## gaseous Pb(OH)4, name: tetrahydroxolead
G0W0@ωB97X-D3(BJ)//ωB97X-D3(BJ) results
remark: not checked against measurements
binding energy of occupied level 2 counted down from the HOMO, degenerate levels counted once: 12.0 eV
binding energy of occupied level 3 counted down from the HOMO, degenerate levels counted once: 12.9 eV
binding energy of occupied level 4 counted down from the HOMO, degenerate levels counted once: 14.6 eV
binding energy of occupied level 5 counted down from the HOMO, degenerate levels counted once: 16.6 eV
binding energy of occupied level 6 counted down from the HOMO, degenerate levels counted once: 18.9 eV
binding energy of occupied level 7 counted down from the HOMO, degenerate levels counted once: 30.5 eV